Computed values

CoB (001) (Pnma) on an YAlO3 (110) (Pnma) substrate
functional: r2SCAN+rVV10
remark: this method failed a lab check: work of separation
work of separation: 1.67 J/m²